Computed values

1. alpha-quartz SiO2 (P3221), F on O's site next to interstitial H, charge -1, spin 1/2, about C1 symmetry, nucleus: O with 2 Si at 1.59 to 1.68 Å, 3.62 Å from the atom with the most spin: HSE06 hybrid DFT (remark: this charge is never the stable one) ¹⁷O hyperfine coupling (A_xx + A_yy + A_zz)/3 -13.1 MHz, b(¹⁷O) in A∥ = a + 2b -2.80 MHz, electric quadrupole interaction constant eQV_zz/h of O-17 -5.52 MHz, asymmetry parameter η 0.16, Voronoi spin population of the atom 0.023 electrons, s-orbital spin population in the atom's PAW sphere 0.002 electrons
2. wurtzite ZnO (P63mc), N on O's site next to a vacancy of O, charge 0, spin 1/2, about Cs symmetry, nucleus: O with 4 Zn at 1.95 to 1.99 Å, 1.95 Å from the atom with the most spin, mean of 2 alike: DD-PBE0 on HSE06 geometries (remark: this charge is never the stable one) ¹⁷O hyperfine coupling (A_xx + A_yy + A_zz)/3 -24.3 MHz, b(¹⁷O) in A∥ = a + 2b -4.33 MHz, electric quadrupole interaction constant eQV_zz/h of O-17 -0.75 MHz, Voronoi spin population of the atom 0.028 electrons
3. IGZO (P2/m, monoclinic), Si–vacancy complex (Si_Ga–V_In), Ga and Zn ordered in rows, charge -1, spin 1/2, on the In site with 6 O at a mean 2.19 Å, about C1 symmetry, nucleus: O with 1 Zn at 2.02 Å and 2 In at 2.24 Å, with the most spin: r²SCAN on HSE06 geometries (remark: in a test radical the isotropic part was over 25% off the all-electron value) ¹⁷O hyperfine coupling (A_xx + A_yy + A_zz)/3 -93.6 MHz, b(¹⁷O) in A∥ = a + 2b -117 MHz
4. baddeleyite-type hafnia, B on the Hf site, charge +1, spin 1, about C1 symmetry, nucleus: O with 3 Hf at 2.11 to 2.24 Å and 1 O at 2.19 Å, 3.84 Å from the atom with the most spin: r²SCAN on HSE06 geometries (remark: a lower, rearranged state exists; in a test radical the isotropic part was over 25% off the all-electron value) ¹⁷O hyperfine coupling (A_xx + A_yy + A_zz)/3 -37.5 MHz, b(¹⁷O) in A∥ = a + 2b -48.8 MHz
5. HZO (Pc, monoclinic), La on the Hf site, polar orthorhombic phase, Hf and Zr in alternate (001) planes, charge +2, spin 3/2, about C1 symmetry, nucleus: O with 1 O at 2.08 Å, 2 Hf at 2.19 to 2.26 Å and 2 Zr at 2.22 to 2.34 Å, 6.34 Å from the atom with the most spin: HSE06 hybrid DFT (remark: a lower, rearranged state exists; the defect's images may have set the spin's place) ¹⁷O hyperfine coupling (A_xx + A_yy + A_zz)/3 -23.5 MHz, b(¹⁷O) in A∥ = a + 2b -21.9 MHz, electric quadrupole interaction constant eQV_zz/h of O-17 -6.36 MHz, asymmetry parameter η 0.25, Voronoi spin population of the atom 0.401 electrons, s-orbital spin population in the atom's PAW sphere 0.011 electrons
6. MgO (Fm-3m), N on O's site, charge 0, spin 1/2, about D3d symmetry, nucleus: O with 6 Mg at 2.10 to 2.12 Å, 2.96 Å from the atom with the most spin, mean of 6 alike: PBEsol on HSE06 geometries ¹⁷O hyperfine coupling (A_xx + A_yy + A_zz)/3 -4.28 MHz, b(¹⁷O) in A∥ = a + 2b -6.15 MHz, electric quadrupole interaction constant eQV_zz/h of O-17 -0.50 MHz, Voronoi spin population of the atom 0.037 electrons
7. beta-gallium(III) oxide (C2/m, monoclinic), Fe on the Ga site, charge 0, spin 5/2, on the Ga site with 6 O at a mean 2.00 Å, about Cs symmetry, nucleus: O with 3 Ga at 1.86 to 2.07 Å and 1 Fe at 2.05 Å, 2.05 Å from the atom with the most spin: HSE06 hybrid DFT ¹⁷O hyperfine coupling (A_xx + A_yy + A_zz)/3 -9.96 MHz, b(¹⁷O) in A∥ = a + 2b -2.92 MHz, electric quadrupole interaction constant eQV_zz/h of O-17 -2.70 MHz, asymmetry parameter η 0.35, Voronoi spin population of the atom 0.086 electrons, s-orbital spin population in the atom's PAW sphere 0.006 electrons
8. anatase (titania), Cu on the Ti site, charge +2, spin 5/2, about Cs symmetry, nucleus: O with 1 Cu at 1.96 Å and 2 Ti at 2.10 to 2.32 Å, 1.96 Å from the atom with the most spin: r²SCAN on HSE06 geometries (remark: a lower, rearranged state exists; in a test radical the isotropic part was over 25% off the all-electron value) ¹⁷O hyperfine coupling (A_xx + A_yy + A_zz)/3 -31.2 MHz, b(¹⁷O) in A∥ = a + 2b -23.0 MHz
9. rutile germania, N–H complex (N_O–H_i), charge +1, spin 1/2, about Cs symmetry, nucleus: O with 3 Ge at 1.88 to 1.91 Å, 2.68 Å from the atom with the most spin, mean of 2 alike: DD-PBE0 on HSE06 geometries ¹⁷O hyperfine coupling (A_xx + A_yy + A_zz)/3 -1.64 MHz, b(¹⁷O) in A∥ = a + 2b -2.48 MHz, electric quadrupole interaction constant eQV_zz/h of O-17 7.71 MHz, Voronoi spin population of the atom 0.011 electrons
10. zircon-type hafnium orthosilicate, vacancy–H complex (V_Hf–H_i), charge 0, spin 1/2, about C1 symmetry, nucleus: O with 1 Si at 1.70 Å and 1 Hf at 2.40 Å, with the most spin: r²SCAN on HSE06 geometries (remark: this charge is never the stable one; in a test radical the isotropic part was over 25% off the all-electron value) ¹⁷O hyperfine coupling (A_xx + A_yy + A_zz)/3 -88.8 MHz, b(¹⁷O) in A∥ = a + 2b -121 MHz
11. bixbyite indium(III) oxide, N–F complex (N_O–F_i), charge -1, spin 1/2, about C1 symmetry, nucleus: O with 4 In at 2.17 to 2.21 Å, 2.8 Å from the atom with the most spin: r²SCAN on HSE06 geometries (remark: a lower, rearranged state exists; in a test radical the isotropic part was over 25% off the all-electron value) ¹⁷O hyperfine coupling (A_xx + A_yy + A_zz)/3 -13.5 MHz, b(¹⁷O) in A∥ = a + 2b -7.79 MHz
12. monoclinic zirconium dioxide, interstitial Zr, charge +1, spin 1/2, about C1 symmetry, nucleus: O with 4 Zr at 2.13 to 2.26 Å, 4.7 Å from the atom with the most spin: HSE06 hybrid DFT ¹⁷O hyperfine coupling (A_xx + A_yy + A_zz)/3 -5.55 MHz, b(¹⁷O) in A∥ = a + 2b -2.29 MHz, electric quadrupole interaction constant eQV_zz/h of O-17 -0.61 MHz, asymmetry parameter η 0.81, Voronoi spin population of the atom 0.017 electrons, s-orbital spin population in the atom's PAW sphere 0.001 electrons
13. α-aluminum oxide (R-3c, rhombohedral), Cl–vacancy complex (Cl_O–V_O), charge 0, spin 1/2, about C1 symmetry, nucleus: O with 3 Al at 1.78 to 1.86 Å, 2.56 Å from the atom with the most spin: PBEsol on HSE06 geometries ¹⁷O hyperfine coupling (A_xx + A_yy + A_zz)/3 -69.9 MHz, b(¹⁷O) in A∥ = a + 2b -7.31 MHz, electric quadrupole interaction constant eQV_zz/h of O-17 3.09 MHz, Voronoi spin population of the atom 0.056 electrons
14. hexagonal La2O3 (P-3m1), interstitial H next to interstitial O, charge 0, spin 1/2, about Cs symmetry, nucleus: O with 1 O at 2.02 Å and 4 La at 2.32 to 2.54 Å, with the most spin: DD-PBE0 on HSE06 geometries (remark: this charge is never the stable one) ¹⁷O hyperfine coupling (A_xx + A_yy + A_zz)/3 -97.4 MHz, b(¹⁷O) in A∥ = a + 2b -80.5 MHz, electric quadrupole interaction constant eQV_zz/h of O-17 -7.51 MHz, Voronoi spin population of the atom 0.497 electrons
15. h-boron nitride, O on the N site, at the measured lattice, charge 0, spin 1/2, about Cs symmetry, nucleus: O with 3 B at 1.44 to 1.61 Å, part of the defect, 1.61 Å from the atom with the most spin: PBEsol on HSE06 geometries ¹⁷O hyperfine coupling (A_xx + A_yy + A_zz)/3 -73.6 MHz, b(¹⁷O) in A∥ = a + 2b -4.15 MHz, electric quadrupole interaction constant eQV_zz/h of O-17 4.66 MHz, Voronoi spin population of the atom 0.049 electrons
16. Si2N2O (Cmc21), P on Si's site, charge 0, spin 1/2, about C1 symmetry, nucleus: O with 2 Si at 1.61 Å, 3.82 Å from the atom with the most spin: HSE06 hybrid DFT (remark: this charge is never the stable one) ¹⁷O hyperfine coupling (A_xx + A_yy + A_zz)/3 -7.28 MHz, b(¹⁷O) in A∥ = a + 2b -0.64 MHz, electric quadrupole interaction constant eQV_zz/h of O-17 -5.21 MHz, asymmetry parameter η 0.13, Voronoi spin population of the atom 0.006 electrons, s-orbital spin population in the atom's PAW sphere 0.001 electrons